Computed values

compound, symmetry, functional, direct absorption onset at α = 1 μm⁻¹ [eV], computed optical absorption onset relative to E_g [eV], direct absorption onset at α = 10 μm⁻¹ [eV], absorption coefficient at 589 nm from direct transitions [per μm], maximum theoretical PV efficiency for a 0.5-micrometer-thick absorber (direct absorption only) [%]
monoclinic YbP2N4, "Cc, No. 9", r2SCAN shifted to the HSE06 gap, 3.03, 0.10, 3.20, 0.00, 4.3
monoclinic Fr3UF7, "Cm, No. 8", r2SCAN+U shifted to the HSE06 gap, 6.39, 2.74, 7.13, 0.00, 0.0
C13H14Cl2N4OZn, P2/c, r2SCAN+rVV10 shifted to the HSE06 gap, 4.63, 0.02, 4.77, 0.00, 0.0
monoclinic Ba5B4O10F2, "C2/c, No. 15", r2SCAN shifted to the HSE06 gap, 6.71, 0.37, 7.46, 0.00, 0.0
monoclinic CsCuPS3, "P21/c, No. 14", r2SCAN+rVV10 shifted to the HSE06 gap, 3.52, 0.21, 4.14, 0.00, 1.2
tetragonal RbLaSi(CN2)4, "I-4, No. 82", r2SCAN shifted to the HSE06 gap, 5.71, 0.08, 5.76, 0.00, 0.0
orthorhombic Ca2AlRhO5, "Cmc21, No. 36", r2SCAN shifted to the HSE06 gap, 3.54, 0.08, 3.84, 0.00, 1.1
trigonal CsInMo2O8, "P-3m1, No. 164", r2SCAN shifted to the HSE06 gap, 5.88, 0.13, 5.97, 0.00, 0.0
monoclinic SrCoO3, "C2/c, No. 15", r2SCAN+U shifted to the HSE06 gap, 3.02, 0.10, 3.27, 0.00, 4.4
LaYNBr3, C2/m, r2SCAN+rVV10 shifted to the HSE06 gap, 3.54, 0.71, 4.11, 0.00, 0.8
orthorhombic CsGdZnO3, "Cmcm, No. 63", r2SCAN shifted to the HSE06 gap, 4.59, 0.21, 5.75, 0.00, 0.0
Li2FeScO4, Imma, r2SCAN+U shifted to the HSE06 gap, 3.72, 0.65, 4.39, 0.00, 1.0